r2SCAN+rVV10 run on NiSi(010) (clean surface, Pnma indexing, b = shortest axis), surface Si atom (bonded to 4 Ni and Si, and to S of the adsorbate; level with the adsorbate-free surface's top heavy atom) beside reacted MeSH (split into CH3S (on Si) and H (on Si)), coverage 0.89 per nm² (remark: the thin slab distorts; the surface is metastable, as it has a lower form; other products may be lower) finished: shortest bond length Si-Ni = 2.25 Å, longest bond length Si-Ni = 2.38 Å, bond length Si-Si = 2.48 Å, bond length Si-S (to the adsorbate) = 2.29 Å